Computed values

compound, system, theory, remark, excess stress per surface in the direction of the 7.14 Å cell edge (positive values tensile) [N/m], excess stress per surface transverse to the 7.14 Å cell edge (positive values tensile) [N/m], "abs. excess shear stress (per face, along the 7.14 Å cell axis) [N/m]"
"slab model of the orthorhombic Pca21 Hf0.5Zr0.5O2 (111) surface (free-standing, 3 cation layers)", "c-axis polarization, plane-by-plane Hf/Zr alternation, top and bottom each with 4 × (2 F in place of one O) per 45 Å² cell", r2SCAN+rVV10, not checked against measurements; includes the effect of the field from its faces' net charge; it may have no barrier to the lower form; only metastable, -0.47, -0.50, 0.13